Computed values

compound; space group; system; theory; remark; result
NaBaSbS3; P2_1/c; p-type conduction; r2SCAN with spin–orbit coupling; -; "Seebeck coefficient (1e+18 cm⁻³ doping, 900 K) 692 uV/K; Seebeck coefficient (1e+19 cm⁻³ doping, 900 K) 494 uV/K; Seebeck coefficient (1e+20 cm⁻³ doping, 900 K) 298 uV/K; Seebeck coefficient (1e+21 cm⁻³ doping, 900 K) 116 uV/K"
Sc4N2S3; C2/m; at 600 K; r2SCAN; -; "median mean free path (MFP) of heat-conducting phonons 16 nm; median group speed of heat-conducting phonon modes 3.7 km/s; τ_median of heat-conducting phonons 3.8 ps"
Rb2PdTe2; Immm; -; r2SCAN+rVV10; -; "energy above the ground-state hull 0.0 meV/atom; cohesive energy of the solid 3.16 eV atom⁻¹; D_calc 5.12 g/cm3; formation energy per atom including spin-orbit coupling -0.929 eV atom⁻¹"
Sr3SiO; Imma; electrons; r2SCAN with spin–orbit coupling; The undoped crystal's own electrons and holes change the coefficient by 10 μV/K or more up to 10¹⁸ per cm³ at 600 K and up to 10¹⁹ at 900 K, and the second set's often at heavier doping and lower temperature too. Those values hang on the gap, and on giving electrons and holes the same relaxation time. r2SCAN usually makes a gap too narrow. HSE06 gives these bands a gap of 0.58 eV; "Seebeck coefficient (1e+18 cm⁻³ doping, 300 K) -362 uV/K; Seebeck coefficient (1e+19 cm⁻³ doping, 300 K) -180 uV/K; Seebeck coefficient (1e+20 cm⁻³ doping, 300 K) -62 uV/K"